Computed values

Formula  Symmetry  Method  Enthalpy of formation [eV/atom]
cadmium tetraphosphide  No. 14  r²SCAN+rVV10  -0.14